a-SiO₂ with a surface OH coverage of 4.1 per nm², RuO4 adsorbed on a full inhibitor layer of acetic acid (bound by AcOH + OH* → C2H3O2* + H2O; 3.4 per nm²), less one molecule per cell,, 1.45 nm² slab cell, gas phase at 10 Pa by transition-state theory on rev-vdW-DF2//r2SCAN+rVV10 (remark: not checked against measurements; one patch of a glass that a learned potential made; the slab has a lower form; with estimated vibrations) => log₁₀ of the equilibrium fractional surface coverage of the undissociated molecule at 250 °C, reactions excluded -8.7